First-principles data

According to WC, tetragonal Nb6NiCu(100) surface [#139] (11.6 Å film) has a work function of 4.0 eV.

According to DFT (PBEsol), trigonal RbMgIrCl6(11-20) surface [#149] (9.4 Å film) has an ionization energy of 6.1 eV.

At the DFT (r2SCAN) level, a neutral Hf vacancy (next to 3 N) in trigonal Hf8Ga2C3N3 [#164] (48-atom cell, from the pure elements) shows a formation energy of 2.8 eV.

According to DFT (r2SCAN), monoclinic InSbTe4(010) surface [#12] (8.6 Å film) (remark: doubtful: it includes the strain energy of another functional's geometry) has a surface energy of 0.2 J/m2.